{"formula": "Mg7Th2O11", "sg": "P4/nmm", "xc": "r²SCAN+U", "ρ_calc [g cm⁻³]": 6.13, "decomposition energy (negative if stable) [meV per atom]": 48}
{"formula": "diamond-cubic Ge", "experiment": "density = 5.32 g/cm³ (fcc, 293 K), cohesive energy = 376.6 kJ/mol, or 3.903 eV per atom (atomisation enthalpy)", "xc": "r²SCAN+rVV10", "ρ_calc [g cm⁻³]": 5.34, "decomposition energy (negative if stable) [meV per atom]": -1, "crystal binding energy relative to isolated atoms [eV atom⁻¹]": 4.06}
{"formula": "Ba2Pd6Si", "sg": "Immm", "xc": "r2SCAN", "ρ_calc [g cm⁻³]": 8.78, "crystal binding energy relative to isolated atoms [eV atom⁻¹]": 4.31, "total DOS at the Fermi energy [per eV per atom]": 0.257}
{"formula": "K8W3S7", "sg": "R-3", "xc": "r2SCAN", "ρ_calc [g cm⁻³]": 3.97, "decomposition energy (negative if stable) [meV per atom]": 193, "crystal binding energy relative to isolated atoms [eV atom⁻¹]": 3.75}
{"formula": "BaCuO2", "sg": "P42/mmc", "xc": "r²SCAN+U", "ρ_calc [g cm⁻³]": 6.40, "decomposition energy (negative if stable) [meV per atom]": 29}
{"formula": "WSi7Se8S7F", "sg": "P1", "xc": "r²SCAN+rVV10", "ρ_calc [g cm⁻³]": 3.57, "decomposition energy (negative if stable) [meV per atom]": 176, "crystal binding energy relative to isolated atoms [eV atom⁻¹]": 4.18}
{"formula": "Mn8Ga2Al7Sn", "sg": "P4/nmm", "xc": "r2SCAN", "ρ_calc [g cm⁻³]": 5.46, "decomposition energy (negative if stable) [meV per atom]": 58, "crystal binding energy relative to isolated atoms [eV atom⁻¹]": 3.55, "total DOS at the Fermi energy [per eV per atom]": 0.38}
{"formula": "Al2Si6C7O", "sg": "Pmc21", "xc": "r2SCAN", "ρ_calc [g cm⁻³]": 3.18, "decomposition energy (negative if stable) [meV per atom]": 37, "crystal binding energy relative to isolated atoms [eV atom⁻¹]": 6.27}